Crystal, Symmetry, System, Method, Result
AuBr, -, "sheet, +1.5% uniaxial strain in its plane, at right angles to a shortest lattice vector", PET-MAD-S 1.6 (machine-learned potential), E_strain 0.291 meV per atom; uniaxial stress as force per unit width (positive for tension) 0.132 N/m
Zn2SO4, P2/c, -, PBE+D3(BJ), lattice parameter a 5.518 Å; b lattice parameter 4.403 Å; c 8.174 Å; density 3.803 g/cm3; mean nearest-neighbour distance 1.666 Å; lattice parameter β (conventional cell) 94.01 degrees
CdHg4SSe4, "Imm2, No. 44", -, PBEsol, E_f -0.33 eV/atom
ScAlO3 (scandium aluminate), "I4/mcm, No. 140", constrained to the YAlO3 lattice, PBE, mean nearest-neighbour distance 1.978 Å; mean distance between the scandium site and the 8 closest atoms 2.444 Å